First-principles data

HLE17 gives a slab model of the (100) surface of Br5 P1 Rb2 (thickness ≈ 12 Å, indices referred to the ordered cell, Cl substituted for the outermost Br) an IP of 7.19 eV.
DFT-PBEsol predicts that a neutral vacancy on the Y sublattice (site 1 of 2) in As1 O8 V1 Y2 (space group I-4m2) (supercell of 36 atoms) has a total magnetic moment per cell of 3.001 μ_B and a largest single-site spin moment (m_max) of 0.326 μ_B.
r²SCAN+SOC gives Bi1 Sn5 Y8 (space group I-4) a density of states within about 0.4 eV of the Fermi energy of 0.656 states/eV per atom.
HSE12s gives Cd1 S3 Se1 Zn3 (space group Pma2) a calculated widest gap in the density of states around EF of 2.761 eV and a calculated energy separation between the highest filled and lowest empty states of 2.761 eV.
DFT-HSE06 predicts that N on the O site (site 2 of 4) in B1 F3 Na2 O4 S1 (space group P-1) (6.25% N-doped) has a calculated widest gap in the density of states around EF of 3.702 eV, a calculated energy separation between the highest filled and lowest empty states of 3.133 eV, a total magnetic moment per cell of 1 μ_B and a largest single-site spin moment (m_max) of 0.526 μ_B.
HISS predicts that C3 Ga1 Nb2 Ti2 (space group P6_3/mmc) has a density of states within about 0.4 eV of the Fermi energy of 0.340 states/eV per atom.
OFR2 gives Ba3Ru2BiO9 (space group P-3m1) a density of states within about 0.4 eV of the Fermi energy of 0.583 states/eV per atom.
rev-vdW-DF2 gives the (100) surface of YPdAs (space group Pnma) (6.9 Å film) an electron work function of 2.71 eV.
DFT-r2SCAN predicts that Au1 Ir2 Zn3 (space group P2/m) has a volume per atom of 14.1 A^3/atom.
DFT-PBEsol predicts that TiRu6Si5 (space group Cmmm) (remark: without LO-TO splitting) has a highest phonon wavenumber at q = 0 (without LO–TO splitting) of 460 cm^-1.
DFT-r2SCAN predicts that Cu2 In1 Pd8 (space group C2/m) has a volume per atom of 14.7 A^3/atom.
DFT-PBEsol predicts that neutral Bi on the Au site (site 2 of 2) in Au1 Bi1 O2 (space group C2/m) (supercell of 32 atoms) (remark: doubtful: differences from other cells or methods may come from unequal k-meshes, smearings or other settings) has a largest single-site spin moment (m_max) of 0.019 μ_B.
DFT-PBEsol predicts that the (10-10) surface of Fe3Co2Pt (space group P-3m1) (7.0 Å film) (remark: doubtful: the result may have an error that comes from the set-up or the analysis) has a largest single-site spin moment (m_max) of 2.970 μ_B.
DFT-r2SCAN gives Ni6 Pt5 V1 (space group Immm) a min. optical phonon freq. at Γ (imag. as negative) of 90.20 cm^-1.
BLYP predicts that a (100)-oriented Co1 Pt1 W2 surface (space group I4/mmm) (5.6 Å thick film) (remark: doubtful) has a density of states within about 0.2 eV of the Fermi energy of 1.237 states/eV per atom.
PET-OMat-S (machine-learned potential) predicts that neutral Cl on the S site in Cl1 H1 S1 Zr1 (space group R3m) (28-atom supercell, referenced to the pure elements) (remark: doubtful: it includes the strain energy of another functional's geometry) has a formation energy E_f of -0.66 eV.
DFT-HSE06 gives Ge on the N site (site 2 of 3) in Ba2 N3 V1 (space group Cmce) (sublattice concentration 1/12) a substitution energy E_sub of 3.15 eV.
DFT-HSE06 gives a (100)-oriented Mn1 Se4 Si1 Tl2 surface (space group I-42m) (4.0 Å thick film) (remark: not the ground state) an IP of 5.72 eV.
MACE-MPA-0 (machine-learned potential) gives Hg2 S3 Se1 Zn2 (space group Cm) a G_Hill of 19.85 GPa, a VRH-averaged elastic modulus E of 53.08 GPa, a ν_VRH of 0.337, a polycrystalline P-wave velocity of 3.661 km/s, an aggregate shear-wave velocity VS of 1.815 km/s and an elastic-constant Debye temperature TD of 209.2 K.
DFT-PBEsol predicts that Pb on the Mg site in As3 Mg4 (space group I-43d) (sublattice concentration 1/16) has a density of states within about 0.4 eV of the Fermi energy of 0.482 states/eV per atom.
DFT (LDA) predicts that a (010)-oriented Bi3 O6 Sc1 surface (space group P2_1/c) (6.2 Å thick film) (remark: doubtful: it includes the strain energy of another functional's geometry) has a surface formation energy of 0.72 J/m^2.
DFT-PBEsol gives Bi substituting for Sn in a sheet of Sn2GeS2Se4 (25% Bi) (remark: doubtful) a total magnetic moment per cell of 0.280 μ_B and a largest single-site spin moment (m_max) of 0.042 μ_B.
DFT-PBEsol predicts that a neutral vacancy on the Pd sublattice (site 1 of 3) in Pd4 Sb3 Sn1 Sr2 (space group P-4m2) (30-atom supercell, referenced to the pure elements) has a formation energy E_f of 1.19 eV.
DFT-PBEsol predicts that a slab model of the (110) surface of Fe2 Ge1 (thickness ≈ 11 Å, Mn substituted for the outermost Fe) has an electron work function of 4.68 eV.
SevenNet-l3i5 (machine-learned potential) predicts that Ag2 Cl3 Cs1 (space group Cmcm) has an elastic-constant Debye temperature TD of 108.5 K.
HISS predicts that Bi1 Pd1 Pt8 Sc2 (space group I4/mmm) (middle dopant–dopant configuration) (remark: doubtful: it includes the strain energy of another functional's geometry) has an energy change ΔE on forming the pair from isolated defects of -0.001 eV.
SevenNet-l3i5 (machine-learned potential) predicts that a neutral vacancy on the Se sublattice (site 2 of 2) in As1 Bi1 Sc4 Se2 (space group P2/m) (32-atom supercell, referenced to the pure elements) has a formation energy E_f of 4.15 eV.
r²SCAN+SOC gives neutral Pt on the Ga site (site 3 of 3) in Cu1 Ga4 Pt3 Y2 (space group P-4m2) (30-atom supercell, referenced to the pure elements) (remark: doubtful: it includes the strain energy of another functional's geometry) a formation energy E_f of 0.67 eV.
SevenNet-0 (machine-learned potential) gives neutral Sb on the As site (site 3 of 3) in Al6 As5 Sb1 (space group R3) (48-atom supercell, referenced to the pure elements) a formation energy E_f of 0.72 eV.
r²SCAN+SOC predicts that a (11-20)-oriented As1 Au1 C2 Ta4 surface (space group P-6m2) (8.1 Å thick film) has an electron work function of 4.20 eV.
DFT (LDA) predicts that Nb2 Sn1 Te6 (space group C2/m) has an E_f of -0.34 eV/atom.
DFT-HSE06 predicts that Cl substituting for Sb in AlSb (space group F-43m) (1 in 16) has a substitution energy E_sub of 2.03 eV.